F6GeZn in #163 by DFT-PBEsol => electron band mass 0.50 m_0
As2S3 in #2 by rev-vdW-DF2 => electron band mass 0.61 m_0
AuCd2InS4 in I-42m by LMBJ => electron band mass 0.19 m_0
BBe2H2KO3 in #155 by DFT-r2SCAN => electron band mass 0.73 m_0
CdHgS3Zn in #156 by DFT-PBEsol => electron band mass 0.07 m_0
CH7Ga3O in #2 by rVV10 (remark: doubtful) => electron band mass 1.27 m_0
Mg4S5Zn in #166 by DFT-r2SCAN => electron band mass 0.38 m_0
33R-CSi by DFT-r2SCAN => electron band mass 0.47 m_0 [experiment: CSi (α, P63mc): electron mass = 0.6 m_e (averaged effective mass)]
AlN4PZn2 in #82 by DFT-PBEsol => electron band mass 0.35 m_0
H7N3O2Si2 in #2 by r²SCAN+D3(BJ) (remark: doubtful) => electron band mass 3.00 m_0
BiHRbY in #160, in the RbInBiH lattice by TASK => electron band mass 2.01 m_0
Br5CuNa4 in #160 by DFT-PBEsol => electron band mass 0.35 m_0